DFT results

PBEsol predicts that a (10-10) slab of ZrSiC2 (space group No. 186) (8.5 Å film) has a surface formation energy of 1.31 J m⁻².

PBEsol predicts that a (11-20) slab of CdZnPF (space group No. 187) (4.0 Å film) has a surface formation energy of 0.45 J m⁻².

LDA gives a (100) slab of IrPtGe2 (space group No. 31) (5.5 Å film) a surface formation energy of 1.84 J m⁻².

PBE gives a (010) slab of TiAl2 (space group No. 65) (12.1 Å film) a surface formation energy of 1.56 J m⁻².

PBEsol predicts that the (10-11) surface of Au4Ag (space group R-3m) (9.9 Å film) has a surface formation energy of 1.18 J m⁻².

PET-OMAD-S (machine-learned potential) gives a (11-20) slab of ζ-Nb4C3 (7.8 Å film) a surface formation energy of 3.17 J m⁻².

PBEsol gives a (11-20) slab of In3PAs2 (space group No. 156) (4.2 Å film) a surface formation energy of 0.48 J m⁻².

LDA predicts that a (110) slab of TiNi2Al (space group No. 225) (8.3 Å film) (remark: doubtful: it includes the strain energy of another functional's geometry) has a surface formation energy of 2.15 J m⁻².

RPBE predicts that a (11-20) slab of TiCrC2 (space group No. 166) (5.9 Å film) (remark: doubtful: it includes the strain energy of another functional's geometry) has a surface formation energy of 2.58 J m⁻².

PBEsol predicts that a (100) slab of AgSi4 (space group No. 69) (9.8 Å film) has a surface formation energy of 0.39 J m⁻².

PBE predicts that a (0001) slab of Te-I (21.8 Å film) (remark: doubtful: it includes the strain energy of another functional's geometry) has a surface formation energy of 0.43 J m⁻².

PBEsol gives a (110) slab of RuCoAl2 (space group No. 123) (8.2 Å film) a surface formation energy of 2.50 J m⁻².